{"compound": "PdAl2", "space_group": "Fm-3m", "method": "DFT-r2SCAN", "density of electronic states g(E) within roughly 0.2 eV on either side of the Fermi level [states/eV per atom]": 0.367, "Fermi velocity averaged over the Fermi surface [10⁵ m/s]": 11.09}